tetragonal Ir-In compound IrIn₆ (space group P4/mmm) by r²SCAN → softest optical mode frequency at q = 0 (negative if unstable) 12.50 cm-1